Calculated properties

[LDA] Sc2Ge2Te5 in P-3m1, neutral Ge-on-Sc antisite, 36-atom cell, from the pure elements (remark: doubtful: it includes the strain energy of another functional's geometry): formation enthalpy = 2.86 eV
[LDA] Al9Nb2Ti in C2/m, neutral missing aluminum atom (VAl) (site 4 of 4), supercell size: 24 atoms, reference: pure elements: formation enthalpy = 2.56 eV